First-principles data

β-Si₃N₄(0001) functionalized with NH₂ at 6.0/nm² and NH at 6.0/nm², band of the rock of NH2 bonded to two Si (one mode per cell) at the reacting site after the step N-MoCl4* + NH3 → N-MoCl3(NH2)* + HCl (earlier: MoCl5 binds at N-H and loses Cl as HCl; one surface proton had also moved), in-plane cell area of 1.5 nm² by DFT-PBEsol (remark: not checked against measurements; the product may have lower forms) => IIR per cell (E ⊥ surface) 4.2 km/mol
OH-terminated α-cristobalite SiO₂(101) with 4.9 single Si-OH groups per nm², band of the C-C stretch of CH3 bonded to C (mixed with the antisymmetric N-C stretch of CH2 bonded to C and N; the highest in wavenumber of 3 such; one mode per cell) at the reacting site after the step O-H* + SiMe3(NEt2) → O-SiMe2(NEt2)* + CH4, in-plane cell area of 1.6 nm² by rev-vdW-DF2 (remark: not checked against measurements; the product may have lower forms) => IIR per cell (E ⊥ surface) 0.0 km/mol
hydroxylated α-Al2O3(0001), with 15.3 bridging OH per nm², band of the Al-O stretch of OH bonded to two Al and Hf (the higher in wavenumber of 2 such; one mode per cell) at the reacting site after the step O-H* + O-HfCl3* → (O)2HfCl2* + HCl (earlier: HfCl4 binds at O-H and loses Cl as HCl), 1.4 nm² cell by DFT-PBEsol (remark: not checked against measurements; the product may have lower forms; less sure, as it couples to atoms that were held; rough, from few k-points) => absolute IR intensity A per cell (E ∥ surface, both directions summed) 82 km/mol
Cl/Si(001)-(2×1) (fully covered apart from the reacting sites), band of the antisymmetric As-Cl stretch of Cl bonded to As (one mode per cell) at the reacting site after the step AsCl3(g) → AsCl2* + Cl* (at the two atoms of one dimer (bare Si and bare Si)), in-plane cell area of 2.4 nm² by rev-vdW-DF2 (remark: not checked against measurements; the product may have lower forms) => IIR per cell (E ⊥ surface) 0.8 km/mol
a-InGaZnO₄ with 6.9 surface OH sites per nm², band of the In-O stretch of OH bonded to Ga and In (mixed with the Ga-O stretch of OH bonded to Ga and In; one mode per cell) at the reacting site after the step O-H* + AlMe3 → O-AlMe2* + CH4, in-plane cell area of 1.2 nm² by DFT-PBEsol (remark: not checked against measurements; one small patch, and a learned potential made the glass; the product may have lower forms; less sure, as it couples to atoms that were held) => IIR per cell (E ⊥ surface) 1.9 km/mol
hydroxylated m-HfO₂(001) with 7.6 bridging OH/nm², band of the O-H stretch of OH bonded to two Hf (one mode per cell) at the reacting site before the step O-H* + O-HfCl3* → (O)2HfCl2* + HCl (earlier: HfCl4 binds at O-H and loses Cl as HCl; one surface proton had also moved), in-plane cell area of 1.1 nm² by rev-vdW-DF2 (remark: not checked against measurements) => IIR per cell (E ⊥ surface) 23 km/mol
bare ruthenium (0001) substrate, band of the symmetric Si-Cl stretch of Cl bonded to Ru and Si (mixed with the Ru-Si stretch of Si bonded to three Cl and Ru; one mode per cell) at the reacting site after the step SiCl4 → SiCl3* + Cl*, in-plane cell area of 1.0 nm² by DFT-PBEsol (remark: not checked against measurements; the product may have lower forms) => IIR per cell (E ⊥ surface) 0.5 km/mol